Computed values

When monoclinic Nb8Ni3Ru (space group C2/m) is calculated with PBEsol, the atomic volume is 15.4 Å³/atom. We ran HSE06 on cubic TiRhCuGa (space group F-43m) ((111) biaxial strain, ε = +1.2%) and found that its atomic volume is 14.0 Å³/atom. We ran BLYP on monoclinic AgHfNbO5 (space group C2/c) and found that its atomic volume is 16.7 Å³/atom. When hR24-tungsten triboride is calculated with r2SCAN+SOC, the atomic volume is 9.1 Å³/atom. When cubic Sc3AlN4 (space group Pm-3m) (uniaxially strained by -0.75% along [001]) is calculated with HSE06, the atomic volume is 10.7 Å³/atom. When In3AlP3As (space group Amm2) (-1.2% biaxial strain in the (010) plane) is calculated with SCAN+rVV10, the atomic volume is 24.2 Å³/atom. We ran MACE-MPA-0 (machine-learned potential) on tetragonal PtAu2Zn (space group P4/mmm) and found that its atomic volume is 16.4 Å³/atom. We ran r2SCAN+D4 on monoclinic La6Te4SO (space group C2/m) and found that its atomic volume is 29.2 Å³/atom.